Simulation summary

Compound  Space group  Functional  Result
Ca6Sb2PS  P2_1/c  r2SCAN+rVV10  saturation magnetic polarisation Js 0.040 T; P(EF) 94 %
PtIrTiMg  F-43m  r²SCAN  formation energy per atom -0.8 eV atom⁻¹